Relaxed structures from a DFT study of N2 adsorbed on Mo(110) precovered with 2.3 acac per nm²

They can include metastable forms and reference structures, such as a clean host or a free molecule. Learned potentials proposed many of the starting structures, and made any amorphous part.

A slab (C20H28Mo100N2O8), relaxed in rev-vdW-DF2 with the first 50 atoms held:
158
Lattice="13.6343 0 0 -4.5448 12.8545 0 0 0 25" pbc="T T F"
Mo 0 0 6
Mo 2.727 0 6
Mo 5.454 0 6
Mo 8.181 0 6
Mo 10.907 0 6
Mo -0.909 2.571 6
Mo 1.818 2.571 6
Mo 4.545 2.571 6
Mo 7.272 2.571 6
Mo 9.998 2.571 6
Mo -1.818 5.142 6
Mo 0.909 5.142 6
Mo 3.636 5.142 6
Mo 6.363 5.142 6
Mo 9.089 5.142 6
Mo -2.727 7.713 6
Mo 0 7.713 6
Mo 2.727 7.713 6
Mo 5.454 7.713 6
Mo 8.181 7.713 6
Mo -3.636 10.284 6
Mo -0.909 10.284 6
Mo 1.818 10.284 6
Mo 4.545 10.284 6
Mo 7.272 10.284 6
Mo 0.909 1.286 8.226
Mo 3.636 1.286 8.226
Mo 6.363 1.286 8.226
Mo 9.089 1.286 8.226
Mo 11.816 1.286 8.226
Mo 0 3.856 8.226
Mo 2.727 3.856 8.226
Mo 5.454 3.856 8.226
Mo 8.181 3.856 8.226
Mo 10.907 3.856 8.226
Mo -0.909 6.427 8.226
Mo 1.818 6.427 8.226
Mo 4.545 6.427 8.226
Mo 7.272 6.427 8.226
Mo 9.999 6.427 8.226
Mo -1.818 8.998 8.226
Mo 0.909 8.998 8.226
Mo 3.636 8.998 8.226
Mo 6.363 8.998 8.226
Mo 9.089 8.998 8.226
Mo -2.727 11.569 8.226
Mo 0 11.569 8.226
Mo 2.727 11.569 8.226
Mo 5.454 11.569 8.226
Mo 8.181 11.569 8.226
Mo 10.906 0.022 10.429
Mo 6.371 5.143 10.442
Mo 3.635 5.159 10.402
Mo 9.091 5.159 10.403
Mo 2.744 7.694 10.401
Mo -3.62 10.271 10.446
Mo -0.923 10.289 10.414
Mo 7.289 10.314 10.413
Mo -4.519 12.842 10.431
Mo 2.735 0.015 10.479
Mo 5.43 0.004 10.469
Mo 7.291 2.549 10.46
Mo 1.8 2.565 10.519
Mo 4.557 2.564 10.46
Mo 9.976 2.562 10.463
Mo 12.703 2.565 10.457
Mo 0.9 5.121 10.499
Mo -1.816 5.161 10.491
Mo -2.717 7.713 10.47
Mo 0.01 7.714 10.473
Mo 5.462 7.724 10.493
Mo 8.185 7.722 10.485
Mo 1.83 10.269 10.465
Mo 4.567 10.28 10.474
Mo 3.604 12.847 10.455
Mo 5.42 3.837 12.528
Mo 8.19 11.601 12.538
Mo 11.854 1.192 12.565
Mo 8.133 3.949 12.617
Mo 1.829 6.406 12.647
Mo 4.546 6.423 12.591
Mo 9.95 6.392 12.616
Mo -1.755 8.999 12.612
Mo 0.918 8.97 12.589
Mo 9.098 9.11 12.628
Mo 0.084 11.41 12.642
Mo 5.448 11.532 12.621
Mo 2.723 11.561 12.57
Mo 9.073 1.201 12.687
Mo 0.855 1.345 12.713
Mo 3.688 1.29 12.722
Mo 6.366 1.28 12.725
Mo -0.088 3.812 12.697
Mo 10.819 3.789 12.69
Mo 2.846 3.877 12.668
Mo -0.915 6.359 12.716
Mo 7.242 6.363 12.696
Mo 3.586 8.906 12.675
Mo 6.426 9.033 12.71
Mo -2.707 11.613 12.682
N 10.266 8.115 13.944
N -2.252 7.414 13.995
O 3.981 10.597 14.048
O 2.243 0.456 14.055
O 10.541 1.788 14.107
O 7.834 1.672 14.332
O 0.863 2.852 14.304
O 5.92 6.442 14.338
O 4.933 0.882 14.381
O -0.369 5.192 14.36
C 5.185 8.686 14.502
C 5.29 10.161 14.52
C 2.042 4.989 14.606
C 0.836 5.845 14.645
C 7.892 3.038 14.67
C 10.524 3.054 14.749
C 2.054 3.5 14.695
C 6.312 7.761 14.651
C 9.198 3.645 14.822
H 4.169 8.279 14.788
C -2.182 12.075 14.755
C 0.412 12.405 14.792
C -0.793 11.671 14.93
H 5.804 3.154 15.227
H 2.869 5.41 15.19
H 2.523 12.454 15.316
H 9.178 4.588 15.378
H -0.682 10.726 15.471
H 5.664 12.04 15.536
C 6.792 3.456 15.619
H -4.166 12.212 15.574
H 12.46 2.782 15.653
H 8.092 7.112 15.678
H -0.127 7.487 15.67
C 5.738 10.957 15.727
C 1.569 12.068 15.703
H 2.916 1.853 15.82
H 6.786 4.543 15.77
C 0.714 6.794 15.819
C 7.251 7.806 15.833
H 1.653 10.982 15.848
C 2.681 2.917 15.938
C 11.466 3.169 15.914
H 1.636 7.381 15.938
C -3.158 11.9 15.888
H 7.678 8.807 15.97
H 6.787 10.735 15.961
H 3.612 3.45 16.177
H 11.581 4.224 16.199
H -3.203 10.838 16.174
H 6.925 2.951 16.595
H 5.113 10.712 16.606
H 1.397 12.545 16.687
H 11.073 2.607 16.783
H 1.984 3.033 16.79
H 0.536 6.224 16.751
H 6.717 7.515 16.757
H -2.86 12.49 16.775

A slab (C20H28Mo100N2O8), relaxed in rev-vdW-DF2 with the first 50 atoms held:
158
Lattice="13.6343 0 0 -4.5448 12.8545 0 0 0 25" pbc="T T F"
Mo 0 0 6
Mo 2.727 0 6
Mo 5.454 0 6
Mo 8.181 0 6
Mo 10.907 0 6
Mo -0.909 2.571 6
Mo 1.818 2.571 6
Mo 4.545 2.571 6
Mo 7.272 2.571 6
Mo 9.998 2.571 6
Mo -1.818 5.142 6
Mo 0.909 5.142 6
Mo 3.636 5.142 6
Mo 6.363 5.142 6
Mo 9.089 5.142 6
Mo -2.727 7.713 6
Mo 0 7.713 6
Mo 2.727 7.713 6
Mo 5.454 7.713 6
Mo 8.181 7.713 6
Mo -3.636 10.284 6
Mo -0.909 10.284 6
Mo 1.818 10.284 6
Mo 4.545 10.284 6
Mo 7.272 10.284 6
Mo 0.909 1.286 8.226
Mo 3.636 1.286 8.226
Mo 6.363 1.286 8.226
Mo 9.089 1.286 8.226
Mo 11.816 1.286 8.226
Mo 0 3.856 8.226
Mo 2.727 3.856 8.226
Mo 5.454 3.856 8.226
Mo 8.181 3.856 8.226
Mo 10.907 3.856 8.226
Mo -0.909 6.427 8.226
Mo 1.818 6.427 8.226
Mo 4.545 6.427 8.226
Mo 7.272 6.427 8.226
Mo 9.999 6.427 8.226
Mo -1.818 8.998 8.226
Mo 0.909 8.998 8.226
Mo 3.636 8.998 8.226
Mo 6.363 8.998 8.226
Mo 9.089 8.998 8.226
Mo -2.727 11.569 8.226
Mo 0 11.569 8.226
Mo 2.727 11.569 8.226
Mo 5.454 11.569 8.226
Mo 8.181 11.569 8.226
Mo 10.911 0.022 10.429
Mo 6.375 5.141 10.445
Mo 3.637 5.156 10.404
Mo 9.087 5.161 10.396
Mo 2.746 7.692 10.4
Mo -3.621 10.272 10.443
Mo -0.924 10.29 10.415
Mo 7.288 10.312 10.412
Mo -4.527 12.849 10.438
Mo 2.731 0.016 10.478
Mo 5.43 0.007 10.47
Mo 7.299 2.547 10.465
Mo 1.8 2.564 10.518
Mo 4.559 2.562 10.458
Mo 9.986 2.565 10.478
Mo 12.706 2.567 10.457
Mo 0.904 5.121 10.498
Mo -1.814 5.167 10.477
Mo -2.717 7.717 10.468
Mo 0.013 7.714 10.473
Mo 5.463 7.721 10.491
Mo 8.185 7.721 10.484
Mo 1.828 10.27 10.465
Mo 4.567 10.277 10.473
Mo 3.607 12.844 10.458
Mo 5.429 3.831 12.527
Mo 8.18 11.599 12.534
Mo 11.805 1.167 12.608
Mo 8.165 3.937 12.628
Mo 4.549 6.415 12.589
Mo 9.948 6.393 12.613
Mo -1.758 9 12.611
Mo 0.916 8.968 12.588
Mo 9.098 9.111 12.626
Mo 0.081 11.411 12.643
Mo 2.711 11.549 12.568
Mo 5.442 11.505 12.616
Mo 9.081 1.176 12.676
Mo 0.85 1.344 12.706
Mo 3.687 1.288 12.727
Mo 6.354 1.285 12.729
Mo -0.081 3.817 12.692
Mo 10.838 3.796 12.658
Mo 2.852 3.868 12.667
Mo -0.917 6.364 12.701
Mo 1.839 6.405 12.651
Mo 7.246 6.352 12.698
Mo 3.584 8.901 12.676
Mo 6.426 9.019 12.707
Mo -2.709 11.613 12.679
N 10.271 8.115 13.938
N -2.252 7.406 13.995
O 3.989 10.593 14.045
O 2.238 0.449 14.053
O 10.54 1.468 14.251
O 7.842 1.645 14.313
O 0.869 2.851 14.292
O -0.351 5.204 14.348
O 5.918 6.428 14.339
O 4.931 0.887 14.39
C 5.184 8.674 14.501
C 5.293 10.148 14.522
C 7.981 3.006 14.65
C 2.056 4.981 14.613
C 0.858 5.846 14.645
C 10.62 2.819 14.675
C 2.059 3.493 14.694
C 9.342 3.536 14.723
C 6.308 7.745 14.652
H 4.166 8.268 14.781
C -2.179 12.068 14.753
C 0.413 12.411 14.8
C -0.789 11.672 14.933
H 2.887 5.395 15.196
H 9.398 4.469 15.296
H 2.526 12.46 15.318
H 5.951 3.184 15.36
H -0.675 10.727 15.472
H 5.691 12.031 15.524
H -4.166 12.193 15.572
H 12.525 2.536 15.653
C 6.971 3.46 15.678
H 8.089 7.093 15.677
H -0.092 7.504 15.655
C 5.75 10.949 15.722
C 1.574 12.074 15.707
H 2.898 1.833 15.819
H 7.006 4.548 15.819
C 0.735 6.798 15.816
C 7.25 7.79 15.832
C 2.683 2.901 15.935
C 11.549 2.999 15.852
H 1.666 7.369 15.947
H 1.657 10.988 15.852
C -3.156 11.887 15.885
H 11.719 4.067 16.048
H 7.679 8.79 15.968
H 6.795 10.713 15.96
H 3.626 3.417 16.166
H -3.194 10.825 16.17
H 7.167 2.959 16.645
H 5.121 10.716 16.602
H 0.536 6.232 16.746
H 1.403 12.553 16.69
H 11.106 2.536 16.754
H 1.995 3.032 16.791
H 6.716 7.501 16.757
H -2.861 12.478 16.772

A slab (C20H28Mo100N2O8), relaxed in rev-vdW-DF2 with the first 50 atoms held:
158
Lattice="13.6343 0 0 -4.5448 12.8545 0 0 0 25" pbc="T T F"
Mo 0 0 6
Mo 2.727 0 6
Mo 5.454 0 6
Mo 8.181 0 6
Mo 10.907 0 6
Mo -0.909 2.571 6
Mo 1.818 2.571 6
Mo 4.545 2.571 6
Mo 7.272 2.571 6
Mo 9.998 2.571 6
Mo -1.818 5.142 6
Mo 0.909 5.142 6
Mo 3.636 5.142 6
Mo 6.363 5.142 6
Mo 9.089 5.142 6
Mo -2.727 7.713 6
Mo 0 7.713 6
Mo 2.727 7.713 6
Mo 5.454 7.713 6
Mo 8.181 7.713 6
Mo -3.636 10.284 6
Mo -0.909 10.284 6
Mo 1.818 10.284 6
Mo 4.545 10.284 6
Mo 7.272 10.284 6
Mo 0.909 1.286 8.226
Mo 3.636 1.286 8.226
Mo 6.363 1.286 8.226
Mo 9.089 1.286 8.226
Mo 11.816 1.286 8.226
Mo 0 3.856 8.226
Mo 2.727 3.856 8.226
Mo 5.454 3.856 8.226
Mo 8.181 3.856 8.226
Mo 10.907 3.856 8.226
Mo -0.909 6.427 8.226
Mo 1.818 6.427 8.226
Mo 4.545 6.427 8.226
Mo 7.272 6.427 8.226
Mo 9.999 6.427 8.226
Mo -1.818 8.998 8.226
Mo 0.909 8.998 8.226
Mo 3.636 8.998 8.226
Mo 6.363 8.998 8.226
Mo 9.089 8.998 8.226
Mo -2.727 11.569 8.226
Mo 0 11.569 8.226
Mo 2.727 11.569 8.226
Mo 5.454 11.569 8.226
Mo 8.181 11.569 8.226
Mo 10.911 0.023 10.429
Mo 6.375 5.141 10.445
Mo 3.638 5.156 10.404
Mo 9.087 5.161 10.396
Mo 2.746 7.693 10.4
Mo -3.62 10.272 10.444
Mo -0.923 10.289 10.413
Mo 7.288 10.312 10.412
Mo -4.526 12.849 10.438
Mo 2.732 0.016 10.478
Mo 5.43 0.007 10.47
Mo 7.299 2.547 10.465
Mo 1.801 2.564 10.518
Mo 4.559 2.562 10.459
Mo 9.986 2.565 10.478
Mo 12.706 2.567 10.458
Mo 0.904 5.121 10.498
Mo -1.814 5.167 10.477
Mo -2.717 7.717 10.468
Mo 0.013 7.714 10.471
Mo 5.463 7.721 10.491
Mo 8.186 7.722 10.484
Mo 1.829 10.27 10.465
Mo 4.566 10.277 10.473
Mo 3.607 12.844 10.458
Mo 5.429 3.832 12.527
Mo 8.181 11.599 12.534
Mo 11.807 1.167 12.608
Mo 8.165 3.937 12.627
Mo 1.837 6.406 12.649
Mo 4.549 6.416 12.589
Mo 9.948 6.392 12.614
Mo -1.757 9 12.61
Mo 0.917 8.969 12.587
Mo 9.098 9.111 12.627
Mo 0.08 11.411 12.641
Mo 2.712 11.549 12.568
Mo 5.442 11.505 12.616
Mo 9.081 1.176 12.677
Mo 0.851 1.344 12.706
Mo 3.687 1.288 12.727
Mo 6.356 1.284 12.727
Mo -0.081 3.816 12.691
Mo 10.837 3.796 12.659
Mo 2.852 3.87 12.667
Mo -0.914 6.363 12.703
Mo 7.247 6.353 12.698
Mo 3.585 8.901 12.676
Mo 6.427 9.02 12.707
Mo -2.706 11.614 12.682
N 10.272 8.114 13.938
N -2.249 7.408 13.992
O 3.991 10.593 14.045
O 2.24 0.454 14.056
O 10.54 1.465 14.25
O 7.842 1.646 14.313
O 0.872 2.853 14.291
O 5.92 6.429 14.34
O 4.932 0.884 14.387
O -0.355 5.199 14.35
C 5.186 8.675 14.502
C 5.295 10.149 14.522
C 7.984 3.006 14.65
C 2.053 4.985 14.611
C 0.852 5.845 14.645
C 10.622 2.816 14.677
C 2.061 3.497 14.695
C 9.344 3.534 14.726
C 6.31 7.747 14.652
H 4.168 8.269 14.783
C -2.179 12.074 14.757
C 0.415 12.406 14.792
C -0.79 11.67 14.928
H 2.882 5.402 15.195
H 5.95 3.186 15.35
H 9.401 4.468 15.297
H 2.526 12.457 15.317
H -0.678 10.725 15.468
H 5.696 12.032 15.524
H -4.164 12.205 15.58
H 12.527 2.526 15.65
C 6.969 3.463 15.672
H 8.091 7.096 15.676
H -0.103 7.501 15.656
C 5.752 10.949 15.722
C 1.573 12.067 15.701
H 2.906 1.841 15.819
H 7.003 4.551 15.811
C 0.728 6.798 15.816
C 7.254 7.795 15.83
H 1.66 10.981 15.841
C 2.685 2.908 15.936
C 11.552 2.991 15.853
H 1.656 7.374 15.943
C -3.154 11.895 15.89
H 7.686 8.794 15.96
H 6.797 10.711 15.96
H 11.725 4.059 16.051
H 3.624 3.428 16.17
H -3.194 10.833 16.176
H 7.16 2.965 16.642
H 5.124 10.718 16.602
H 0.534 6.232 16.746
H 1.4 12.54 16.687
H 11.11 2.526 16.754
H 1.994 3.034 16.791
H 6.722 7.512 16.758
H -2.855 12.485 16.777

A slab (C20H28Mo100O8), relaxed in rev-vdW-DF2 with the first 50 atoms held:
156
Lattice="13.6343 0 0 -4.5448 12.8545 0 0 0 25" pbc="T T F"
Mo 0 0 6
Mo 2.727 0 6
Mo 5.454 0 6
Mo 8.181 0 6
Mo 10.907 0 6
Mo -0.909 2.571 6
Mo 1.818 2.571 6
Mo 4.545 2.571 6
Mo 7.272 2.571 6
Mo 9.998 2.571 6
Mo -1.818 5.142 6
Mo 0.909 5.142 6
Mo 3.636 5.142 6
Mo 6.363 5.142 6
Mo 9.089 5.142 6
Mo -2.727 7.713 6
Mo 0 7.713 6
Mo 2.727 7.713 6
Mo 5.454 7.713 6
Mo 8.181 7.713 6
Mo -3.636 10.284 6
Mo -0.909 10.284 6
Mo 1.818 10.284 6
Mo 4.545 10.284 6
Mo 7.272 10.284 6
Mo 0.909 1.286 8.226
Mo 3.636 1.286 8.226
Mo 6.363 1.286 8.226
Mo 9.089 1.286 8.226
Mo 11.816 1.286 8.226
Mo 0 3.856 8.226
Mo 2.727 3.856 8.226
Mo 5.454 3.856 8.226
Mo 8.181 3.856 8.226
Mo 10.907 3.856 8.226
Mo -0.909 6.427 8.226
Mo 1.818 6.427 8.226
Mo 4.545 6.427 8.226
Mo 7.272 6.427 8.226
Mo 9.999 6.427 8.226
Mo -1.818 8.998 8.226
Mo 0.909 8.998 8.226
Mo 3.636 8.998 8.226
Mo 6.363 8.998 8.226
Mo 9.089 8.998 8.226
Mo -2.727 11.569 8.226
Mo 0 11.569 8.226
Mo 2.727 11.569 8.226
Mo 5.454 11.569 8.226
Mo 8.181 11.569 8.226
Mo 10.915 0.022 10.432
Mo 6.377 5.144 10.448
Mo -1.806 5.154 10.44
Mo 3.637 5.153 10.398
Mo 9.097 5.178 10.416
Mo -2.717 7.716 10.44
Mo 2.745 7.694 10.403
Mo -0.932 10.269 10.444
Mo 7.286 10.311 10.417
Mo 10 10.27 10.432
Mo -4.521 12.844 10.445
Mo 2.732 0.013 10.486
Mo 5.429 0.003 10.466
Mo 1.796 2.562 10.524
Mo 4.558 2.562 10.458
Mo 7.299 2.552 10.466
Mo 9.982 2.566 10.487
Mo 12.702 2.564 10.463
Mo 0.901 5.117 10.501
Mo 0.024 7.699 10.463
Mo 5.465 7.72 10.495
Mo 8.174 7.734 10.458
Mo 1.827 10.27 10.467
Mo 4.566 10.279 10.472
Mo 3.608 12.845 10.456
Mo 5.427 3.836 12.525
Mo 9.997 6.438 12.545
Mo 8.207 11.558 12.527
Mo 11.821 1.181 12.594
Mo 8.147 3.943 12.639
Mo -0.986 6.411 12.635
Mo 4.543 6.415 12.593
Mo -1.798 8.971 12.56
Mo 0.876 8.958 12.607
Mo 9.152 9.011 12.578
Mo 2.705 11.549 12.57
Mo 5.445 11.511 12.616
Mo 9.085 1.173 12.683
Mo 0.855 1.346 12.717
Mo 3.688 1.297 12.727
Mo 6.357 1.282 12.725
Mo -0.111 3.842 12.707
Mo 2.851 3.866 12.668
Mo 10.838 3.853 12.674
Mo 1.848 6.406 12.661
Mo 7.26 6.387 12.721
Mo 3.585 8.901 12.668
Mo 6.444 9.023 12.704
Mo 0.103 11.431 12.656
Mo -2.716 11.57 12.699
O 2.243 0.443 14.046
O 3.999 10.603 14.038
O 10.555 1.544 14.222
O 7.845 1.664 14.307
O 0.846 2.88 14.3
O -0.28 5.35 14.278
O 5.911 6.435 14.344
O 4.937 0.912 14.395
C 5.191 8.687 14.492
C 5.297 10.16 14.524
C 0.962 5.918 14.648
C 10.613 2.887 14.682
C 7.976 3.022 14.663
C 2.05 3.497 14.707
C 2.089 4.974 14.664
C 6.306 7.752 14.653
C 9.321 3.565 14.762
H 4.166 8.282 14.76
C -2.163 12.063 14.754
C 0.423 12.443 14.82
C -0.766 11.691 14.949
H 2.946 5.353 15.232
H 5.926 3.191 15.319
H 9.36 4.5 15.33
H 2.542 12.486 15.311
H -0.644 10.747 15.488
H 5.689 12.037 15.537
H 12.531 2.605 15.634
H 0.076 7.644 15.585
H -4.146 12.18 15.591
C 6.938 3.466 15.666
H 8.068 7.082 15.692
C 5.741 10.954 15.733
C 1.593 12.107 15.713
H 2.875 1.796 15.785
C 11.556 3.062 15.848
H 6.966 4.554 15.816
C 0.828 6.871 15.813
C 7.248 7.802 15.834
C 2.68 2.864 15.925
H 7.699 8.796 15.944
H 1.672 11.021 15.862
C -3.128 11.902 15.902
H 11.725 4.131 16.045
H 1.788 7.369 16.017
H 6.783 10.714 15.984
H 3.633 3.358 16.158
H -3.144 10.851 16.223
H 7.106 2.961 16.636
H 5.101 10.721 16.605
H 0.511 6.328 16.724
H 1.437 12.59 16.696
H 11.129 2.596 16.756
H 2.003 2.988 16.791
H 6.711 7.549 16.768
H -2.835 12.528 16.767
